First-principles data

C<sub>19</sub>H<sub>17</sub>Cl<sub>2</sub>PPd (space group P-1); r2SCAN+rVV10; electric field gradient V<sub>zz</sub> at P: -3.40 ×10²¹ V/m²; η<sub>Q</sub>(P): 0.19
CrIrF<sub>6</sub> (space group R-3); r2SCAN+U; electric field gradient V<sub>zz</sub> at Cr: -0.49 ×10²¹ V/m²; η<sub>Q</sub>(Cr): 0.00; Cr quadrupolar coupling constant C<sub>Q</sub> (absolute value): 1.76 MHz; highest-frequency Cr NQR line: 0.880 MHz; electric field gradient V<sub>zz</sub> at F: 16.7 ×10²¹ V/m²; η<sub>Q</sub>(F): 0.40
V<sub>6</sub>MoRu<sub>5</sub> (space group Cmmm); r²SCAN; electric field gradient V<sub>zz</sub> at Mo: -1.33 ×10²¹ V/m²; η<sub>Q</sub>(Mo): 0.18; Mo quadrupolar coupling constant C<sub>Q</sub> (absolute value): 0.707 MHz; highest-frequency Mo NQR line: 0.211 MHz
NiPt<sub>6</sub>In (space group P4/mmm); r²SCAN; electric field gradient V<sub>zz</sub> at Ni: 1.23 ×10²¹ V/m²; η<sub>Q</sub>(Ni): 0.18; Ni quadrupolar coupling constant C<sub>Q</sub> (absolute value): 4.83 MHz; highest-frequency Ni NQR line: 2.43 MHz; electric field gradient V<sub>zz</sub> at In: 1.44 ×10²¹ V/m²; η<sub>Q</sub>(In): 0.24
Co<sub>3</sub>Ni<sub>3</sub>Cu (space group P6<sub>3</sub>/m); r²SCAN; electric field gradient V<sub>zz</sub> at Co: -1.75 ×10²¹ V/m²; η<sub>Q</sub>(Co): 0.20; Co quadrupolar coupling constant C<sub>Q</sub> (absolute value): 17.8 MHz; highest-frequency Co NQR line: 3.79 MHz; electric field gradient V<sub>zz</sub> at Ni: 1.34 ×10²¹ V/m²; η<sub>Q</sub>(Ni): 0.55
Ra<sub>4</sub>ScWReO<sub>12</sub> (space group R3m); r²SCAN; electric field gradient V<sub>zz</sub> at Sc: 0.80 ×10²¹ V/m²; η<sub>Q</sub>(Sc): 0.00; Sc quadrupolar coupling constant C<sub>Q</sub> (absolute value): 4.26 MHz; highest-frequency Sc NQR line: 0.914 MHz; electric field gradient V<sub>zz</sub> at W: 8.30 ×10²¹ V/m²; η<sub>Q</sub>(W): 0.00
La5ScSe6 (space group C2/m); r2SCAN+rVV10; electric field gradient V<sub>zz</sub> at Sc: 0.57 ×10²¹ V/m²; η<sub>Q</sub>(Sc): 0.11; Sc quadrupolar coupling constant C<sub>Q</sub> (absolute value): 3.03 MHz; highest-frequency Sc NQR line: 0.648 MHz
RbKCuCl4 (space group P21/m); r2SCAN+U+rVV10; electric field gradient V<sub>zz</sub> at Rb: 1.49 ×10²¹ V/m²; η<sub>Q</sub>(Rb): 0.81; Rb quadrupolar coupling constant C<sub>Q</sub> (absolute value): 4.82 MHz; highest-frequency Rb NQR line: 2.66 MHz; electric field gradient V<sub>zz</sub> at K: -1.12 ×10²¹ V/m²; η<sub>Q</sub>(K): 0.59
RaPuS3 (space group Pnma); r2SCAN+rVV10; electric field gradient V<sub>zz</sub> at Ra: 8.97 ×10²¹ V/m²; η<sub>Q</sub>(Ra): 0.90
Ba3LaNb2O9 (space group P-3m1); r²SCAN; electric field gradient V<sub>zz</sub> at La: -14.9 ×10²¹ V/m²; η<sub>Q</sub>(La): 0.00; La quadrupolar coupling constant C<sub>Q</sub> (absolute value): 74.2 MHz; highest-frequency La NQR line: 15.9 MHz; electric field gradient V<sub>zz</sub> at Nb: 0.71 ×10²¹ V/m²; η<sub>Q</sub>(Nb): 0.00
YMg<sub>2</sub>Bi<sub>2</sub> (space group P-3m1); r2SCAN+rVV10; electric field gradient V<sub>zz</sub> at Bi: -3.23 ×10²¹ V/m²; η<sub>Q</sub>(Bi): 0.00; Bi quadrupolar coupling constant C<sub>Q</sub> (absolute value): 33.0 MHz; highest-frequency Bi NQR line: 5.50 MHz
NbPd<sub>2</sub>Pt (space group I4/mmm); r²SCAN; electric field gradient V<sub>zz</sub> at Nb: -0.44 ×10²¹ V/m²; η<sub>Q</sub>(Nb): 0.00; Nb quadrupolar coupling constant C<sub>Q</sub> (absolute value): 3.39 MHz; highest-frequency Nb NQR line: 0.565 MHz; electric field gradient V<sub>zz</sub> at Pd: 1.52 ×10²¹ V/m²; η<sub>Q</sub>(Pd): 0.00